Computed values

| Formula | Space group | Case | Functional | Remark | Result |
|---|---|---|---|---|---|
| VPd$_6$In | P4/mmm | - | MACE-MPA-0 (machine-learned potential) | - | heat of formation -0.38 eV atom⁻¹ |
| AuCu$_4$Ni$_2$ | P$\bar{1}$ | - | HSE06 hybrid DFT | - | average volume per atom 12.3 Å^3/atom |
| C10H24Cu2N4O8 | P-1 | at 1 GPa | r²SCAN+D4 | not the ground state | computed band gap 1.19 eV |
| InGaBi$_2$ | Amm2 | - | MACE-MPA-0 (machine-learned potential) | - | Hill shear modulus 12.19 GPa; Young's modulus E in the Hill approximation 32.69 GPa; frequency of the highest optical mode at Γ in the computed cell 159.9 cm^-1; total energy with respect to the I$\bar{4}$2d-ordered phase 5.420 meV atom⁻¹; Poisson's ratio (Voigt–Reuss–Hill average) 0.341; polycrystalline longitudinal sound velocity 2.685 km/s |
| TiPtAl$_2$ | P4/mmm | at the lattice parameters of TiNiAl$_2$ | r2SCAN meta-GGA | - | computed band gap 0.00 eV |
| V$_5$W$_3$ | P4/mmm | - | DFT (PBEsol) | - | average volume per atom 13.9 Å^3/atom |
| CaMg$_5$As$_4$ | P$\bar{3}$m1 | - | DFT (PBEsol) | doubtful | low-frequency dielectric constant 19.3 |
| PbMgS$_2$ | P3m1 | pressurized to 8 GPa | AM05 | - | average volume per atom 24.6 Å^3/atom |
| Hf$_2$ZrSnS$_8$ | P1 | P1 atomic arrangement | r²SCAN+D3(BJ) | - | heat of formation -1.53 eV atom⁻¹ |
| Ru7Rh2Ni | P3m1 | - | HISS | - | computed band gap 0.00 eV |
| LaCuO3 | Pm-3m | at 16 GPa | PBEsol+SOC | - | electronic DOS in a window of about ±0.2 eV centered on the Fermi energy 0.213 states/eV per atom |
| LaPdAl | Pnma | at the lattice parameters of GdPdAl | DFT (PBEsol) | - | nearest-neighbor distance averaged over all atoms 2.607 angstrom; La-site bond length averaged over the 11 nearest neighbours 3.144 angstrom |